Within RPBE//rev-vdW-DF2, (CH3)3CNH2 adsorbed on the Mo(110) surface precovered with 2.9 × 10^14 (CH3)3CN/cm² (A = 1.75 nm²) (remark: the same calculation in rev-vdW-DF2 missed its lab check on clean surfaces; the clean surface's cell may differ in width) is found to have a shift in adsorption energy vs. the clean surface (positive if weaker) of 1.76 eV.